Computed values

r²SCAN+U+rVV10 gives CuPdO2 (Pmna) a total magnetic moment per atom of 0.00 μ_B/atom.